First-principles data

With DFT (r2SCAN), we obtain for an isolated sheet of HfSSe9Sn4 (remark: doubtful) an electron affinity of 5.6 eV.
Calculations on CdHK2Sb (100) [P21/m] (21.2 Å slab) with DFT (r2SCAN) yield an electron affinity of 0.9 eV.
Calculations on a film, in (110) orientation, of francium selenide (Fr2Se) (ca. 15 Å thick, outermost francium exchanged for cesium) with DFT (r2SCAN) yield an electron affinity of 1.5 eV.
With DFT-PBEsol, we obtain for the (010) surface of In2SnMoO8 [Cmmm] (10.4 Å film) an electron affinity of 6.0 eV.
Calculations on a (100)-oriented surface of gallium aluminum nitride (GaAlN2) [Pca21] (13.6 Å slab) with WC yield an electron affinity of 3.5 eV.
Calculations on a (010)-oriented surface of barium molybdenum oxide (Ba3MoO6) [C2/m] (9.1 Å slab) with BEEF-vdW (remark: doubtful: the cells may differ in a second way, such as a distortion that only some of them made, so their differences needn't come from the stated change) yield an electron affinity of 3.4 eV.
Calculations on the (100) surface of KTlSe2 [I4/mcm] (12.0 Å film) with WC yield an electron affinity of 4.3 eV.
With DFT (r2SCAN), we obtain for the (111) surface of Ca2RuH6 [Fm-3m] (12.3 Å film) an electron affinity of 1.2 eV.
With hybrid DFT (HSE06), we obtain for the (100) surface of Ca2CdSbBi [Cmc21] (9.3 Å film) an electron affinity of 3.4 eV.
With DFT (r2SCAN), we obtain for the (110) surface of Cu2ZnGeS2Se2 [Pmn21] (10.0 Å film) an electron affinity of 3.8 eV.
Calculations on an isolated sheet of Cl6Li2Te [P-31m] (1 monolayer) with vdW-DF3-opt1 yield an electron affinity of 4.5 eV.
With DFT (r2SCAN), we obtain for TlSe-type InKS2 (101) (12.6 Å slab) an electron affinity of 2.2 eV.